{"formula": "Pd5NiMg6", "sg": "Cmmm", "xc": "r²SCAN", "average partial charge on magnesium by Bader partitioning [e]": 1.58, "average partial charge on nickel by Bader partitioning [e]": -1.25, "average partial charge on palladium by Bader partitioning [e]": -1.64}
{"formula": "C14H10Cl2N4", "sg": "C2/c", "xc": "r2SCAN+rVV10", "average partial charge on carbon by Bader partitioning [e]": 0.17, "average partial charge on hydrogen by Bader partitioning [e]": 0.15, "average partial charge on nitrogen by Bader partitioning [e]": -0.85, "average partial charge on chlorine by Bader partitioning [e]": -0.24}
{"formula": "RhHf3", "sg": "P4/mmm", "xc": "r²SCAN", "average partial charge on hafnium by Bader partitioning [e]": 0.61, "average partial charge on rhodium by Bader partitioning [e]": -1.71}
{"formula": "Ni2Co7Hf3", "sg": "R-3m", "xc": "r²SCAN", "average partial charge on hafnium by Bader partitioning [e]": 1.56, "average partial charge on cobalt by Bader partitioning [e]": -0.51, "average partial charge on nickel by Bader partitioning [e]": -0.54}
{"formula": "La8As3P3N", "sg": "R-3m", "xc": "r2SCAN+rVV10", "average partial charge on lanthanum by Bader partitioning [e]": 1.59, "average partial charge on arsenic by Bader partitioning [e]": -1.75, "average partial charge on phosphorus by Bader partitioning [e]": -1.82, "average partial charge on nitrogen by Bader partitioning [e]": -1.85}
{"formula": "InB5O10H2", "sg": "C2", "xc": "r²SCAN", "average partial charge on indium by Bader partitioning [e]": 2.09, "average partial charge on hydrogen by Bader partitioning [e]": 0.67, "average partial charge on boron by Bader partitioning [e]": 2.44, "average partial charge on oxygen by Bader partitioning [e]": -1.57}
{"formula": "Cu3AsSe2S2", "sg": "C2", "xc": "r²SCAN", "average partial charge on copper by Bader partitioning [e]": 0.51, "average partial charge on arsenic by Bader partitioning [e]": 0.76, "average partial charge on selenium by Bader partitioning [e]": -0.47, "average partial charge on sulfur by Bader partitioning [e]": -0.67}
{"formula": "CoNiO3", "sg": "P-1", "xc": "r2SCAN+U", "average partial charge on nickel by Bader partitioning [e]": 1.38, "average partial charge on cobalt by Bader partitioning [e]": 1.67, "average partial charge on oxygen by Bader partitioning [e]": -1.02}
{"formula": "Sr5Si7", "sg": "P-62m", "xc": "r²SCAN", "average partial charge on strontium by Bader partitioning [e]": 1.31, "average partial charge on silicon by Bader partitioning [e]": -0.93}
{"formula": "InNi2Mg2", "sg": "Immm", "xc": "r²SCAN", "average partial charge on magnesium by Bader partitioning [e]": 1.55, "average partial charge on nickel by Bader partitioning [e]": -1.32, "average partial charge on indium by Bader partitioning [e]": -0.47}
{"formula": "Mn4LaSb12", "sg": "Im-3", "xc": "r²SCAN", "average partial charge on lanthanum by Bader partitioning [e]": 1.49, "average partial charge on manganese by Bader partitioning [e]": 0.55, "average partial charge on antimony by Bader partitioning [e]": -0.31}
{"formula": "ZnPt6Y", "sg": "P4/mmm", "xc": "r²SCAN", "average partial charge on yttrium by Bader partitioning [e]": 1.79, "average partial charge on platinum by Bader partitioning [e]": -0.43, "average partial charge on zinc by Bader partitioning [e]": 0.78}
{"formula": "Li3Cm(BO3)2", "sg": "P21/c", "xc": "r²SCAN", "average partial charge on lithium by Bader partitioning [e]": 0.90, "average Bader charge of Cm [e]": 2.16, "average partial charge on boron by Bader partitioning [e]": 2.40, "average partial charge on oxygen by Bader partitioning [e]": -1.61}
{"formula": "C8H8CuN4NaO2Se4", "sg": "P21/c", "xc": "r2SCAN+rVV10", "average partial charge on selenium by Bader partitioning [e]": -0.04}
{"formula": "V5WRu6", "sg": "P2/m", "xc": "r²SCAN", "average partial charge on vanadium by Bader partitioning [e]": 1.10, "average partial charge on tungsten by Bader partitioning [e]": 0.44, "average partial charge on ruthenium by Bader partitioning [e]": -0.99}
{"formula": "LiRhF6", "sg": "R-3", "xc": "r²SCAN", "average partial charge on lithium by Bader partitioning [e]": 0.93, "average partial charge on rhodium by Bader partitioning [e]": 2.31, "average partial charge on fluorine by Bader partitioning [e]": -0.54}
{"formula": "Bi2YNa3Se6", "sg": "C2/m", "xc": "r2SCAN+rVV10", "average partial charge on sodium by Bader partitioning [e]": 0.86, "average partial charge on yttrium by Bader partitioning [e]": 1.97, "average partial charge on bismuth by Bader partitioning [e]": 1.20, "average partial charge on selenium by Bader partitioning [e]": -1.16}
{"formula": "Nb2La2Ge2N", "sg": "I4/mmm", "xc": "r²SCAN", "average partial charge on lanthanum by Bader partitioning [e]": 1.28, "average partial charge on niobium by Bader partitioning [e]": 1.16, "average partial charge on germanium by Bader partitioning [e]": -1.57, "average partial charge on nitrogen by Bader partitioning [e]": -1.74}
{"formula": "NaCsSeCl6", "sg": "P312", "xc": "r2SCAN+rVV10", "average partial charge on cesium by Bader partitioning [e]": 0.90, "average partial charge on sodium by Bader partitioning [e]": 0.88, "average partial charge on selenium by Bader partitioning [e]": 1.31, "average partial charge on chlorine by Bader partitioning [e]": -0.52}
{"formula": "TiHf2C3", "sg": "P-3m1", "xc": "r²SCAN", "average partial charge on hafnium by Bader partitioning [e]": 2.04, "average partial charge on titanium by Bader partitioning [e]": 1.81, "average partial charge on carbon by Bader partitioning [e]": -1.97}
{"formula": "Cu3Ga3Te4Se2", "sg": "C2", "xc": "r2SCAN+rVV10", "average partial charge on copper by Bader partitioning [e]": 0.28, "average partial charge on gallium by Bader partitioning [e]": 0.80, "average partial charge on tellurium by Bader partitioning [e]": -0.44, "average partial charge on selenium by Bader partitioning [e]": -0.73}
{"formula": "Ba2PdAuIn4", "sg": "Amm2", "xc": "r²SCAN", "average partial charge on barium by Bader partitioning [e]": 1.24, "average partial charge on palladium by Bader partitioning [e]": -0.98, "average partial charge on gold by Bader partitioning [e]": -1.20, "average partial charge on indium by Bader partitioning [e]": -0.08}
{"formula": "RuNiMgGe", "sg": "F-43m", "xc": "r²SCAN", "average partial charge on magnesium by Bader partitioning [e]": 1.60, "average partial charge on nickel by Bader partitioning [e]": -0.45, "average partial charge on ruthenium by Bader partitioning [e]": -1.07, "average partial charge on germanium by Bader partitioning [e]": -0.08}
{"formula": "delafossite-type copper tantalum nitride", "xc": "r²SCAN", "average partial charge on copper by Bader partitioning [e]": 0.57, "average partial charge on tantalum by Bader partitioning [e]": 2.66, "average partial charge on nitrogen by Bader partitioning [e]": -1.61}
{"formula": "CoTl2Br2F2", "sg": "C2/m", "xc": "r2SCAN+U+rVV10", "average partial charge on thallium by Bader partitioning [e]": 0.78, "average partial charge on cobalt by Bader partitioning [e]": 1.31, "average partial charge on bromine by Bader partitioning [e]": -0.65, "average partial charge on fluorine by Bader partitioning [e]": -0.79}
{"formula": "GdO2", "sg": "C2/m", "xc": "r²SCAN", "average partial charge on gadolinium by Bader partitioning [e]": 2.16, "average partial charge on oxygen by Bader partitioning [e]": -1.08}
{"formula": "YNiCuIn", "sg": "F-43m", "xc": "r²SCAN", "average partial charge on yttrium by Bader partitioning [e]": 1.58, "average partial charge on nickel by Bader partitioning [e]": -0.82, "average partial charge on copper by Bader partitioning [e]": -0.60, "average partial charge on indium by Bader partitioning [e]": -0.16}
{"formula": "K5H4Cl", "sg": "R-3m", "xc": "r²SCAN", "average partial charge on potassium by Bader partitioning [e]": 0.80, "average partial charge on hydrogen by Bader partitioning [e]": -0.79, "average partial charge on chlorine by Bader partitioning [e]": -0.85}
{"formula": "IrPt3Te8", "sg": "C2/m", "xc": "r2SCAN+rVV10", "average partial charge on platinum by Bader partitioning [e]": -0.46, "average partial charge on iridium by Bader partitioning [e]": -0.39, "average partial charge on tellurium by Bader partitioning [e]": 0.22}
{"formula": "Sc12Co6Te", "sg": "Im-3", "xc": "r²SCAN", "average partial charge on cobalt by Bader partitioning [e]": -1.97, "average partial charge on tellurium by Bader partitioning [e]": -1.77}
{"formula": "RhAg3F6", "sg": "C2/m", "xc": "r²SCAN", "average partial charge on silver by Bader partitioning [e]": 0.79, "average partial charge on rhodium by Bader partitioning [e]": 1.65, "average partial charge on fluorine by Bader partitioning [e]": -0.67}
{"formula": "Pd3RhLa2Ge4", "sg": "P-4m2", "xc": "r²SCAN", "average partial charge on lanthanum by Bader partitioning [e]": 1.61, "average partial charge on rhodium by Bader partitioning [e]": -0.66, "average partial charge on palladium by Bader partitioning [e]": -0.78, "average partial charge on germanium by Bader partitioning [e]": -0.06}